First-principles data

Crystal  Symmetry  Case  Functional  E_vac − E_CBM [eV]
Zn3CdS2Te2(11-20) slab  P3m1, #156  4.1 Å film  HSE06 hybrid DFT  2.93